DFT results

Compound  Space group  Case  Functional  Phonon frequency below which 50% of the heat is carried for a grain size of 100 nm [cm⁻¹]  Phonon frequency below which 90% of the heat is carried for a grain size of 100 nm [cm⁻¹]
ordered Hg0.5Zn0.5Se  Pna21, #33  T/K = 300  r2SCAN+rVV10  43  100
ScSe2  C2/m, #12  T/K = 600  r2SCAN  63  161
inverse spinel MgIn2O4  Imma, #74  T/K = 300  r2SCAN  87  221
LaHBr2  P63/mmc  at 600 K  r2SCAN+rVV10  53  122